DFT results

Within r2SCAN with the gap of HSE06, with independent particles, nickel dioxide (space group C2/m) (gap: HSE06, wavelength: 365, period: 100, width: 30, height: 200) is found to have a film's refractive index n at 365 nm of 3.72 and a film's extinction coefficient k at 365 nm of 2.28.
NiCo<sub>3</sub>O<sub>7</sub> (space group P-1) (gap: HSE06, wavelength: 365, period: 100, width: 30, height: 150) was studied in r2SCAN, with independent particles, where its film's refractive index n at 365 nm equals 2.58 and its film's extinction coefficient k at 365 nm equals 1.93.